DFT results

SrScAs (space group I4/mmm), (100) surface, 8.7 Å film by DFT (r2SCAN) => N(E) within ~0.2 eV of E_F 0.972 states/eV per atom